| Compound | System | Theory | Remark | E<sub>t</sub> − E<sub>v</sub> (+1/0), SnO [eV] | Trap depth below the SnO conduction band edge, +1/0 transition [eV] | (+1/0) charge transition level above the VBM of amorphous Al<sub>2</sub>O<sub>3</sub> [eV] | Trap depth below the conduction band of amorphous Al<sub>2</sub>O<sub>3</sub>, +1/0 transition [eV] |
|---|---|---|---|---|---|---|---|
| interstitial H near the interface of amorphous Al2O3 on SnO(001) | 0.0 Å into SnO from interface 1, bonded to 1 O in charge state +1 and to 1 Sn in charge state -1 | HSE06+D3(BJ) | one site in one model; one charge is only metastable; includes a wider rearrangement of the stack; the H stays a proton, with its electrons on the stack's own atoms; its depth differs with its charge; this method missed its lab check | 2.28 | -2.04 | 5.27 | 0.17 |